Calculations on an N atom (bonded to N, and to Zn of the surface) of intact adsorbed N2O on bare amorphous InGaZnO4 (coverage 0.86 per nm²) with r²SCAN on r²SCAN+rVV10 geometries (remark: one small patch, and a learned potential made the glass; less sure, as electrons probably drifted into a level that the hole pulls down) yield a Bader charge of N with the core hole (hole charge included) of -0.35 e and a ΔN_Bader of the adsorbate (core-hole state minus ground state, overestimates charge transfer) of 0.41. With rev-vdW-DF2, we obtain for the band of the torsion of CH3 bonded to N (mixed with the skeletal bend at Si bonded to two C, N and O; skeletal bend at Si bonded to four O; 2 modes per cell) at the reacting site after the step O-H* + SiMe3(NMe2) → O-SiMe2(NMe2)* + CH4 on amorphous SiO₂ with 4.1 OH/nm² (cell area 1.5 nm²) (remark: not checked against measurements; one small patch, and a learned potential made the glass; the product may have lower forms; less sure, as it couples to atoms that were held) an IR intensity per cell with the field normal to the surface of 1.2 km/mol. With one-shot HSE06 on r²SCAN+rVV10 orbitals and geometries, we obtain for a free-standing (110) film of 6 cation layers cut from tetragonal (P42/nmc) HfO2 (indexed on a 3.6 × 3.6 × 5.2 Å cell, with 1 × (3 O replaced by 2 N) on each face per 26 Å² cell) (remark: this method missed its lab check; it may have no barrier to the lower form; only metastable; the k-mesh can miss a band edge) a bulk-referenced ionization potential (average of the two surfaces) of 9.21 eV. Calculations on cod adsorbed on Ru(0001) (cod: 1,5-cyclooctadiene) with rev-vdW-DF2 (remark: this method missed its lab check on binding energies) yield a harmonic Gibbs free energy of adsorption at 10 Pa and 200 °C of -1.05 eV, a harmonic Gibbs free energy of adsorption at 10 Pa and 300 °C of -0.75 eV and a harmonic Gibbs free energy of adsorption at 10 Pa and 400 °C of -0.44 eV.